Calculated properties

[r2SCAN] orthorhombic Ir₆RhCr₅ [Immm]: energy of formation = -0.24 eV per atom